gaseous MoCl2(PMe3)⁻, sextet, anion of: dichloro(trimethylphosphine)molybdenum / r²SCAN-D4//ωB97X-D3(BJ) (remark: the doublet is spin-contaminated, so the true gap may differ much; a ground state's spin is unsure) / ΔE_elec (doublet − sextet) 0.43 eV
gaseous Mo(iPrCp), name: (isopropylcyclopentadienyl)molybdenum / PBE0-D3(BJ)//ωB97X-D3(BJ) / ΔE_elec (doublet − sextet) 0.33 eV / E_elec(S = 3/2) − E_elec(S = 5/2) 0.22 eV
gaseous Mo(CO)(PMe3)⁺, sextet, cation of: carbonyl(trimethylphosphine)molybdenum / ωB97M-V//ωB97X-D3(BJ) (remark: the doublet is spin-contaminated, so the true gap may differ much) / ΔE_elec (doublet − sextet) 0.73 eV
gaseous ReMe⁺, sextet, cation of: methylrhenium / B2GP-PLYP-D3(BJ)//ωB97X-D3(BJ) / ΔE_elec (doublet − sextet) 0.19 eV